We ran hybrid DFT (HSE06) on a vacancy of As next to a vacancy of Ga in zinc-blende GaAs (space group F-43m) (charge -1, spin 1/2, about Cs symmetry, nucleus: Ga with 4 As at 2.45 to 2.47 Å, 4.07 Å from the atom with the most spin) (remark: this charge is never the stable one; the isotropic part lacks core polarization) and found that its ⁶⁹Ga isotropic hyperfine coupling is 86.2 MHz and its axial hyperfine coupling constant b of ⁶⁹Ga (with A∥ = a + 2b) is 5.47 MHz.

We ran hybrid DFT (HSE06) on F on N's site next to a vacancy of Ga in wurtzite GaN (space group P63mc) (charge +2, spin 3/2, about Cs symmetry, nucleus: Ga with 4 N at 1.93 to 1.94 Å, 1.93 Å from the atom with the most spin, mean of 2 alike, the lower in isotropic coupling's size of 2 such) (remark: a state with opposed spins is lower; the ground state is unsure; the isotropic part lacks core polarization) and found that its ⁶⁹Ga isotropic hyperfine coupling is -35.2 MHz and its axial hyperfine coupling constant b of ⁶⁹Ga (with A∥ = a + 2b) is -0.35 MHz.

When C_O in monoclinic Ga2O3 (charge +1, spin 1/2, on the O site with 3 Ga at a mean 1.87 Å, about Cs symmetry, nucleus: Ga with 3 O at 1.83 to 1.91 Å and 1 C at 1.97 Å, 1.97 Å from the atom with the most spin, mean of 2 alike) is calculated with r2SCAN on HSE06 geometries (remark: this charge is never the stable one; the isotropic part lacks core polarization; in a test radical the isotropic part was over 25% off the all-electron value), the ⁶⁹Ga isotropic hyperfine coupling is -27.1 MHz and the axial hyperfine coupling constant b of ⁶⁹Ga (with A∥ = a + 2b) is 10.0 MHz.

When the Al_Zn-O_i associate in monoclinic InGaZnO4 (space group P2/m, #10) (Ga and Zn ordered in rows, charge 0, spin 1/2, about C1 symmetry, nucleus: Ga with 4 O at 1.82 to 1.91 Å, 3.43 Å from the atom with the most spin) is calculated with r2SCAN on HSE06 geometries (remark: this charge is never the stable one; the isotropic part lacks core polarization; in a test radical the isotropic part was over 25% off the all-electron value), the ⁶⁹Ga isotropic hyperfine coupling is -43.5 MHz and the axial hyperfine coupling constant b of ⁶⁹Ga (with A∥ = a + 2b) is 3.37 MHz.

We ran DD-PBE0 on HSE06 geometries on Ga_i in cubic GaP (charge 0, spin 1/2, about Cs symmetry, nucleus: Ga with 3 P at 2.30 to 2.43 Å and 1 Ga at 2.67 Å, part of the defect and with the most spin) (remark: this charge is never the stable one; the state is in doubt; the isotropic part lacks core polarization) and found that its ⁶⁹Ga isotropic hyperfine coupling is 1612 MHz and its axial hyperfine coupling constant b of ⁶⁹Ga (with A∥ = a + 2b) is 74.0 MHz.